DFT results

AuCu3-type YIn3 (space group Pm-3m) was studied in GGA-PBE, where its average DOS within approximately ±0.2 eV of the Fermi level equals 0.464 states/eV per atom, its G$_{VRH}$ equals 25.05 GPa, its isotropic Young's modulus in the Voigt–Reuss–Hill (VRH) scheme equals 65.06 GPa, its stiffness matrix element C11 equals 84.67 GPa, its stiffness matrix element C12 equals 38.36 GPa and its stiffness matrix element C44 equals 26.40 GPa.

Within GGA-PBEsol, SiCO$_4$ (space group P2, no. 3) ((010) biaxial strain, ε = -2.4%) is found to have a calculated band gap E$_g$ of 6.60 eV.

WC-type NbN ((0001) biaxial strain, ε = +1.5%) was studied in GGA-PBEsol (remark: without LO-TO splitting), where its highest Γ-point phonon frequency equals 530 1/cm.

InSbSe3 (space group R3m) (+0.75% biaxial strain in the (0001) plane) was studied in PBEsol+D3, where its reciprocal of the direction-averaged inverse hole effective mass equals 0.270 m_0, its strain energy equals 0.812 meV/atom and its direction-averaged in-plane stress σ$_{ip}$ (positive for tension) equals 0.680 GPa.

Within rev-vdW-DF2, Nb3Co3SnGeSi2 (space group Pm) (+2% uniaxial strain along [100]) (remark: doubtful: the cells may differ in a second way, such as a distortion that only some of them made, so their differences needn't come from the stated change) is found to have an average DOS within approximately ±0.2 eV of the Fermi level of 0.884 states/eV per atom.

Within GGA-PBE, MnCoSb$_2$As$_2$ (space group Pm, no. 6) (under 4 GPa) is found to have a V/N of 17.6 A^3/atom.

Within SevenNet-l3i5 (machine-learned potential), HfTi$_3$O$_8$ (space group C222, no. 21) (uniaxially strained by +2.25% along [100]) is found to have a V/N of 12.4 A^3/atom.

Ba2ZrRuO6 (space group Fm-3m) was studied in SevenNet-0 (machine-learned potential), where its ΔE$_f$ equals -2.53 eV/atom.